Relaxed structures from a DFT study of Cd on Si's site at the 90° Shockley partial in Si (Fd-3m)

They can include metastable forms and reference structures, such as a clean host or a free molecule. Learned potentials proposed many of the starting structures, and made any amorphous part.

The defect in the dipole's cell (CdSi575), relaxed in r2SCAN:
576
Lattice="18.8433 -18.9121 -0.0004 21.0148 18.9121 -0.0003 0 0 15.3992" pbc="T T T"
Si 16.451 -12.985 0.046
Si 23.08 -12.993 0.046
Si 18.668 -12.2 0.04
Si 25.254 -12.163 0.039
Si 11.937 -9.827 0.03
Si 18.641 -9.838 -0.001
Si 14.176 -9.035 -0.001
Si 9.706 -5.78 0.047
Si 30.76 3.442 0.041
Si 30.733 5.843 0.035
Si 32.961 6.692 0.044
Si 26.255 9.07 0.002
Si 28.494 9.869 0.031
Si 15.16 12.165 0.03
Si 21.749 12.214 0.037
Si 17.333 12.998 0.036
Si 23.963 13.005 0.047
Si 21 -16.151 0.1
Si 16.543 -15.346 0.087
Si 7.474 -6.645 0.051
Si 9.696 -3.365 0.068
Si 31.759 -2.893 0.067
Si 5.061 -2.744 0.107
Si 35.342 2.765 0.098
Si 8.645 2.894 0.13
Si 4.335 3.567 0.102
Si 17.231 15.351 0.085
Si 23.863 15.363 0.089
Si 19.406 16.163 0.093
Si 31.326 -0.593 0.248
Si 37.921 -0.393 0.181
Si 2.469 0.405 0.189
Si 35.654 0.404 0.229
Si 4.729 -0.39 0.26
Si 9.089 0.617 0.535
Si 11.361 0.626 1.425
Cd 29.121 -0.559 1.721
Si 15.755 -0.396 1.693
Si 24.742 0.399 1.707
Si 13.154 -3.469 1.825
Si 19.916 -3.54 1.832
Si 15.457 -2.74 1.822
Si 22.157 -2.735 1.826
Si 22.459 -0.388 1.754
Si 18.02 0.394 1.757
Si 18.293 2.744 1.818
Si 24.996 2.751 1.826
Si 11.777 2.906 1.786
Si 20.53 3.55 1.832
Si 27.292 3.493 1.834
Si 13.993 3.589 1.805
Si 14.055 5.927 1.844
Si 21.94 -9.854 1.922
Si 15.293 -9.835 1.929
Si 28.517 -9.805 1.869
Si 17.527 -9.053 1.919
Si 24.135 -9.055 1.915
Si 30.726 -6.802 1.861
Si 17.565 -6.69 1.878
Si 24.157 -6.717 1.88
Si 26.356 -5.95 1.864
Si 19.8 -5.899 1.872
Si 13.088 -5.848 1.88
Si 26.456 -3.623 1.85
Si 28.676 -3.021 1.875
Si 20.634 5.91 1.869
Si 27.343 5.874 1.879
Si 16.259 6.7 1.866
Si 22.867 6.704 1.88
Si 9.684 6.792 1.863
Si 16.279 9.044 1.904
Si 22.898 9.068 1.918
Si 11.903 9.796 1.865
Si 18.474 9.853 1.915
Si 25.127 9.857 1.93
Si 17.683 -16.142 2.017
Si 19.882 -15.351 2.016
Si 13.081 -13.01 1.977
Si 19.779 -12.997 1.971
Si 15.311 -12.207 1.965
Si 21.977 -12.206 1.965
Si 10.816 -9.014 1.958
Si 10.829 -6.611 1.96
Si 32.895 -5.975 1.951
Si 6.315 -5.879 1.981
Si 32.824 -3.637 2.01
Si 6.241 -3.508 2.019
Si 34.96 -2.766 2.012
Si 8.464 -2.645 2.029
Si 31.919 2.677 2.013
Si 5.434 2.768 2.037
Si 34.155 3.526 2.01
Si 7.565 3.656 2.042
Si 7.505 5.987 1.971
Si 29.599 6.645 1.956
Si 29.61 9.048 1.958
Si 18.434 12.208 1.956
Si 25.103 12.227 1.966
Si 20.632 13.004 1.966
Si 20.524 15.36 2.009
Si 22.721 16.155 2.02
Si 1.394 -0.399 2.105
Si 34.515 -0.434 2.133
Si 38.996 0.41 2.096
Si 5.799 0.422 2.208
Si 32.164 0.31 2.269
Si 8.082 -0.31 2.394
Si 12.38 -0.304 3.42
Si 14.676 0.403 3.593
Si 27.848 0.441 3.611
Si 25.422 -2.743 3.744
Si 12.029 -2.644 3.742
Si 19.102 -0.399 3.685
Si 25.654 -0.383 3.696
Si 21.364 0.407 3.688
Si 15.003 2.745 3.721
Si 17.225 3.536 3.746
Si 10.774 3.754 3.737
Si 18.635 -9.844 3.849
Si 25.221 -9.838 3.844
Si 20.85 -9.053 3.841
Si 27.418 -9.069 3.801
Si 14.169 -9.043 3.849
Si 27.422 -6.753 3.788
Si 14.201 -6.662 3.809
Si 20.883 -6.694 3.804
Si 29.656 -6.133 3.815
Si 16.457 -5.9 3.797
Si 23.096 -5.893 3.796
Si 29.66 -3.851 3.79
Si 16.561 -3.537 3.752
Si 23.204 -3.534 3.762
Si 18.825 -2.75 3.752
Si 28.344 2.726 3.814
Si 21.621 2.76 3.752
Si 23.882 3.55 3.756
Si 17.327 5.893 3.786
Si 23.976 5.914 3.799
Si 10.78 6.058 3.776
Si 13 6.731 3.774
Si 19.54 6.699 3.798
Si 26.227 6.688 3.813
Si 13.001 9.05 3.794
Si 19.57 9.058 3.835
Si 26.254 9.068 3.85
Si 15.193 9.836 3.83
Si 21.784 9.854 3.847
Si 20.999 -16.153 3.948
Si 16.539 -15.351 3.932
Si 16.447 -12.99 3.895
Si 23.077 -12.997 3.896
Si 18.664 -12.205 3.889
Si 25.251 -12.17 3.891
Si 11.928 -9.84 3.882
Si 7.474 -6.646 3.901
Si 9.706 -5.78 3.897
Si 9.696 -3.365 3.918
Si 35.337 2.76 3.94
Si 30.698 3.392 3.919
Si 30.708 5.809 3.896
Si 32.941 6.673 3.899
Si 28.493 9.869 3.882
Si 15.156 12.172 3.87
Si 21.749 12.214 3.885
Si 17.33 13.002 3.883
Si 23.964 13.005 3.895
Si 17.225 15.356 3.932
Si 23.864 15.363 3.937
Si 19.401 16.163 3.936
Si 31.752 -2.903 3.968
Si 5.061 -2.745 3.956
Si 37.89 -0.397 4.004
Si 2.469 0.403 4.035
Si 35.606 0.393 4.044
Si 8.647 2.894 3.98
Si 4.333 3.564 3.951
Si 4.729 -0.391 4.107
Si 31.248 -0.627 4.328
Si 9.092 0.616 4.385
Si 29.003 -0.618 5.291
Si 11.365 0.625 5.275
Si 15.756 -0.397 5.542
Si 28.634 -2.913 5.638
Si 22.371 -0.384 5.647
Si 18.02 0.393 5.607
Si 24.603 0.421 5.617
Si 11.778 2.906 5.636
Si 28.52 -9.812 5.723
Si 30.75 -6.839 5.74
Si 17.559 -6.692 5.729
Si 24.161 -6.702 5.724
Si 19.791 -5.902 5.723
Si 26.366 -5.938 5.704
Si 13.088 -5.849 5.73
Si 26.423 -3.6 5.671
Si 13.154 -3.47 5.675
Si 19.9 -3.544 5.687
Si 15.457 -2.741 5.671
Si 22.133 -2.738 5.682
Si 18.293 2.742 5.667
Si 24.958 2.766 5.694
Si 20.529 3.549 5.681
Si 13.995 3.589 5.655
Si 27.243 3.552 5.723
Si 14.056 5.926 5.695
Si 20.634 5.909 5.718
Si 16.261 6.7 5.714
Si 22.865 6.704 5.729
Si 9.685 6.786 5.715
Si 16.28 9.045 5.75
Si 11.912 9.768 5.734
Si 13.085 -13.012 5.826
Si 19.78 -12.996 5.819
Si 15.313 -12.207 5.814
Si 21.978 -12.203 5.814
Si 15.292 -9.836 5.779
Si 21.943 -9.849 5.771
Si 17.524 -9.055 5.769
Si 10.814 -9.014 5.808
Si 24.139 -9.046 5.763
Si 10.829 -6.611 5.81
Si 32.913 -5.99 5.809
Si 6.315 -5.879 5.83
Si 27.322 5.914 5.76
Si 7.506 5.984 5.822
Si 29.59 6.647 5.812
Si 29.609 9.049 5.809
Si 22.897 9.067 5.767
Si 18.475 9.853 5.764
Si 25.127 9.857 5.779
Si 18.435 12.208 5.802
Si 25.102 12.227 5.814
Si 20.631 13.005 5.813
Si 17.681 -16.142 5.863
Si 19.881 -15.351 5.863
Si 32.855 -3.656 5.87
Si 6.242 -3.508 5.868
Si 34.979 -2.761 5.872
Si 8.465 -2.645 5.879
Si 1.384 -0.399 5.943
Si 38.979 0.407 5.925
Si 31.945 2.666 5.861
Si 5.434 2.767 5.886
Si 34.168 3.527 5.857
Si 7.565 3.654 5.892
Si 20.523 15.362 5.855
Si 22.72 16.155 5.866
Si 34.586 -0.415 6.02
Si 5.8 0.421 6.056
Si 8.082 -0.31 6.242
Si 32.301 0.318 6.17
Si 12.384 -0.304 7.272
Si 28.038 0.31 7.289
Si 14.683 0.401 7.447
Si 25.745 -0.396 7.471
Si 27.422 -9.058 7.648
Si 27.424 -6.738 7.631
Si 29.643 -6.061 7.628
Si 16.454 -5.901 7.649
Si 23.1 -5.89 7.644
Si 29.644 -3.753 7.588
Si 16.555 -3.539 7.606
Si 23.203 -3.533 7.608
Si 18.815 -2.751 7.608
Si 25.423 -2.742 7.586
Si 12.03 -2.644 7.593
Si 19.071 -0.399 7.555
Si 21.314 0.415 7.571
Si 15.005 2.743 7.572
Si 28.39 2.661 7.596
Si 21.603 2.765 7.612
Si 17.228 3.535 7.597
Si 23.861 3.563 7.62
Si 10.774 3.751 7.588
Si 17.328 5.892 7.635
Si 10.781 6.054 7.628
Si 13.004 6.718 7.631
Si 19.542 6.697 7.649
Si 16.453 -12.986 7.743
Si 23.08 -12.994 7.745
Si 18.668 -12.201 7.738
Si 25.253 -12.164 7.739
Si 11.929 -9.841 7.731
Si 18.637 -9.841 7.699
Si 25.224 -9.83 7.691
Si 14.169 -9.043 7.699
Si 20.852 -9.05 7.691
Si 14.199 -6.663 7.66
Si 20.885 -6.691 7.652
Si 9.706 -5.778 7.747
Si 30.715 5.807 7.741
Si 23.965 5.925 7.658
Si 26.212 6.715 7.68
Si 32.946 6.672 7.746
Si 13.01 9.034 7.656
Si 19.571 9.056 7.684
Si 26.247 9.087 7.711
Si 15.201 9.825 7.683
Si 21.784 9.853 7.697
Si 28.491 9.873 7.733
Si 15.171 12.159 7.724
Si 21.749 12.214 7.733
Si 17.341 12.998 7.735
Si 23.963 13.005 7.744
Si 21 -16.151 7.795
Si 16.549 -15.345 7.782
Si 7.473 -6.643 7.751
Si 9.697 -3.364 7.768
Si 31.773 -2.894 7.804
Si 5.061 -2.744 7.804
Si 35.352 2.763 7.79
Si 8.646 2.892 7.83
Si 30.72 3.39 7.755
Si 4.334 3.566 7.799
Si 17.242 15.352 7.783
Si 23.863 15.364 7.785
Si 19.415 16.163 7.79
Si 37.932 -0.392 7.867
Si 2.466 0.403 7.875
Si 35.675 0.405 7.912
Si 4.726 -0.39 7.952
Si 31.322 -0.613 8.176
Si 9.089 0.615 8.235
Si 29.069 -0.62 9.12
Si 11.362 0.623 9.125
Si 15.754 -0.397 9.406
Si 24.683 0.409 9.422
Si 26.438 -3.588 9.514
Si 13.154 -3.47 9.527
Si 19.907 -3.54 9.536
Si 28.654 -2.902 9.495
Si 15.457 -2.741 9.527
Si 22.143 -2.734 9.53
Si 22.423 -0.385 9.472
Si 18.017 0.394 9.48
Si 18.29 2.744 9.525
Si 24.977 2.757 9.53
Si 11.777 2.904 9.487
Si 27.275 3.497 9.528
Si 13.996 3.581 9.507
Si 20.525 3.551 9.543
Si 14.059 5.916 9.548
Si 15.296 -9.832 9.628
Si 21.948 -9.844 9.62
Si 28.52 -9.806 9.569
Si 17.528 -9.051 9.619
Si 24.144 -9.04 9.612
Si 30.737 -6.794 9.562
Si 17.563 -6.689 9.579
Si 24.167 -6.695 9.573
Si 19.796 -5.899 9.573
Si 26.373 -5.927 9.551
Si 13.088 -5.849 9.581
Si 20.631 5.911 9.575
Si 27.336 5.879 9.582
Si 16.262 6.695 9.566
Si 22.862 6.706 9.588
Si 9.686 6.791 9.563
Si 16.284 9.039 9.602
Si 22.895 9.071 9.622
Si 11.904 9.8 9.568
Si 18.478 9.85 9.615
Si 25.121 9.869 9.636
Si 17.692 -16.138 9.713
Si 19.889 -15.346 9.714
Si 13.092 -13.007 9.674
Si 19.785 -12.991 9.669
Si 15.319 -12.202 9.663
Si 21.983 -12.198 9.664
Si 10.814 -9.015 9.656
Si 10.828 -6.611 9.66
Si 32.918 -5.993 9.652
Si 6.314 -5.876 9.681
Si 32.865 -3.663 9.707
Si 6.24 -3.506 9.718
Si 34.988 -2.761 9.715
Si 8.463 -2.644 9.729
Si 31.959 2.67 9.706
Si 5.432 2.768 9.736
Si 34.18 3.533 9.704
Si 7.563 3.656 9.741
Si 7.506 5.987 9.67
Si 29.594 6.645 9.653
Si 29.609 9.048 9.656
Si 18.441 12.205 9.654
Si 25.099 12.236 9.669
Si 20.637 13.004 9.665
Si 20.531 15.36 9.708
Si 22.726 16.156 9.719
Si 1.406 -0.397 9.798
Si 39.015 0.414 9.782
Si 34.627 -0.41 9.862
Si 5.794 0.422 9.905
Si 32.353 0.327 10.014
Si 8.078 -0.309 10.092
Si 12.376 -0.305 11.123
Si 28.064 0.332 11.089
Si 25.782 -0.394 11.312
Si 14.671 0.401 11.3
Si 29.658 -3.749 11.447
Si 25.439 -2.738 11.433
Si 12.027 -2.645 11.443
Si 19.118 -0.4 11.408
Si 21.39 0.405 11.425
Si 15.002 2.742 11.426
Si 28.405 2.673 11.439
Si 10.773 3.753 11.436
Si 18.642 -9.837 11.548
Si 25.226 -9.827 11.541
Si 27.424 -9.054 11.496
Si 14.173 -9.039 11.549
Si 20.857 -9.046 11.541
Si 14.203 -6.66 11.51
Si 20.891 -6.687 11.502
Si 27.428 -6.734 11.478
Si 29.647 -6.058 11.477
Si 16.46 -5.898 11.499
Si 23.106 -5.885 11.494
Si 16.565 -3.535 11.457
Si 23.215 -3.527 11.456
Si 18.831 -2.749 11.462
Si 21.623 2.759 11.462
Si 17.223 3.538 11.452
Si 23.885 3.544 11.469
Si 17.325 5.894 11.489
Si 23.976 5.912 11.506
Si 10.779 6.057 11.476
Si 13.001 6.728 11.472
Si 19.538 6.7 11.502
Si 26.224 6.694 11.509
Si 13.004 9.046 11.49
Si 19.57 9.059 11.538
Si 26.252 9.074 11.55
Si 15.199 9.824 11.53
Si 21 -16.15 11.649
Si 16.558 -15.341 11.631
Si 16.458 -12.981 11.593
Si 23.08 -12.992 11.596
Si 18.673 -12.197 11.588
Si 25.254 -12.161 11.589
Si 11.932 -9.836 11.579
Si 7.472 -6.643 11.599
Si 9.705 -5.779 11.596
Si 9.695 -3.365 11.618
Si 31.795 -2.905 11.642
Si 35.363 2.768 11.637
Si 30.732 3.402 11.594
Si 30.72 5.816 11.586
Si 32.952 6.679 11.593
Si 21.783 9.856 11.551
Si 28.492 9.873 11.579
Si 15.17 12.157 11.571
Si 21.749 12.216 11.588
Si 17.34 12.996 11.583
Si 23.962 13.009 11.599
Si 17.241 15.348 11.63
Si 23.863 15.367 11.64
Si 19.416 16.162 11.639
Si 5.061 -2.743 11.657
Si 37.956 -0.391 11.713
Si 2.468 0.405 11.737
Si 8.645 2.894 11.679
Si 4.335 3.568 11.651
Si 4.728 -0.389 11.808
Si 35.71 0.412 11.752
Si 31.375 -0.617 11.988
Si 9.085 0.617 12.084
Si 29.129 -0.619 12.892
Si 11.357 0.625 12.975
Si 15.756 -0.397 13.246
Si 22.498 -0.389 13.348
Si 18.021 0.394 13.313
Si 24.804 0.394 13.318
Si 11.775 2.906 13.336
Si 28.519 -9.805 13.419
Si 30.738 -6.81 13.407
Si 17.569 -6.684 13.429
Si 24.172 -6.692 13.423
Si 19.805 -5.895 13.424
Si 26.379 -5.926 13.401
Si 13.089 -5.848 13.43
Si 26.452 -3.585 13.361
Si 13.154 -3.469 13.376
Si 19.925 -3.536 13.39
Si 28.665 -2.888 13.352
Si 15.457 -2.741 13.374
Si 22.17 -2.734 13.389
Si 18.294 2.744 13.371
Si 25.002 2.752 13.39
Si 27.286 3.514 13.372
Si 13.991 3.59 13.355
Si 20.531 3.55 13.386
Si 14.054 5.927 13.394
Si 20.634 5.91 13.421
Si 27.341 5.893 13.428
Si 16.258 6.701 13.417
Si 22.866 6.704 13.432
Si 9.684 6.792 13.412
Si 11.906 9.79 13.412
Si 13.099 -12.995 13.523
Si 19.783 -12.992 13.52
Si 15.325 -12.196 13.512
Si 21.982 -12.198 13.515
Si 15.3 -9.826 13.478
Si 21.949 -9.843 13.471
Si 10.817 -9.011 13.505
Si 17.532 -9.047 13.468
Si 24.146 -9.038 13.462
Si 10.829 -6.609 13.509
Si 32.916 -6.003 13.5
Si 6.315 -5.879 13.531
Si 31.975 2.7 13.543
Si 34.193 3.547 13.55
Si 7.505 5.987 13.52
Si 29.6 6.654 13.5
Si 16.279 9.045 13.455
Si 22.898 9.068 13.469
Si 29.611 9.054 13.503
Si 18.474 9.853 13.466
Si 25.127 9.857 13.481
Si 18.436 12.207 13.506
Si 25.102 12.227 13.517
Si 20.632 13.006 13.517
Si 17.686 -16.139 13.569
Si 19.885 -15.348 13.567
Si 32.858 -3.675 13.557
Si 6.24 -3.508 13.569
Si 34.984 -2.77 13.562
Si 8.463 -2.645 13.579
Si 38.999 0.412 13.649
Si 5.433 2.768 13.587
Si 7.564 3.657 13.591
Si 20.525 15.362 13.561
Si 22.722 16.158 13.572
Si 1.396 -0.396 13.657
Si 34.665 -0.415 13.689
Si 5.797 0.422 13.758
Si 32.416 0.366 13.802
Si 8.079 -0.31 13.943
Si 28.34 0.413 14.874
Si 12.379 -0.304 14.97
Si 14.675 0.403 15.144
Si 19.105 -0.399 15.241
Si 25.966 -0.418 15.222
Si 21.367 0.408 15.247
Si 27.421 -9.053 15.346
Si 27.423 -6.732 15.335
Si 29.646 -6.065 15.314
Si 16.461 -5.897 15.348
Si 23.117 -5.884 15.348
Si 29.634 -3.764 15.313
Si 16.563 -3.535 15.304
Si 23.247 -3.523 15.314
Si 18.827 -2.749 15.305
Si 25.491 -2.749 15.306
Si 12.028 -2.644 15.292
Si 15.002 2.746 15.271
Si 28.457 2.735 15.28
Si 21.623 2.761 15.305
Si 17.225 3.538 15.297
Si 23.885 3.55 15.312
Si 10.772 3.754 15.287
Si 17.326 5.894 15.337
Si 10.778 6.058 15.325
Si 12.999 6.73 15.324
Si 19.54 6.699 15.349
Si 13.001 9.049 15.343
Si 25.225 -9.829 15.391
Si 20.857 -9.046 15.391
Si 14.205 -6.657 15.359
Si 20.897 -6.685 15.352
Si 23.976 5.915 15.351
Si 26.227 6.69 15.362
Si 19.57 9.058 15.386
Si 15.195 9.831 15.385
Si 21.784 9.854 15.397
